compound, space group, method, λ_dip (reflectance) [nm], minimum reflectance of the dip [%]
NaCl-type ZrAs, -, DFT-r2SCAN, 630, 35
tetragonal SnGa₂Sc₂, "P4/mbm, #127", DFT-r2SCAN, 390, 48
orthorhombic RhRu₅Hf₆, "Immm, #71", DFT-r2SCAN, 460, 42
tetragonal Sc₅SiSe₄, "I4/m, #87", DFT-r2SCAN, 720, 21